First-principles data

compound  space group  system  method  ionisation energy [eV]
LiCl  F-43m  (110) surface, 3.8 Å film  LAK  8.3
Cu1 F1 S1 Sr1(100) surface  P4/nmm  5.8-Å-thick slab  r2SCAN meta-GGA  3.4
MgCd4Se2Te3  Cm  (010) surface, 4.5 Å film  DFT (PBEsol)  5.6
Ag1 Se2 Y1(11-20) surface  P-3m1  16.1-Å-thick slab  HISS  6.1